Calculated properties

LiAgPb2Te2F2 in P-4m2, tetragonal by PET-MAD-S 1.6 (machine-learned potential) => ΔH_mix relative to AgPbTeF (P4/nmm) and LiPbTeF (P4/nmm) 1.459 meV/atom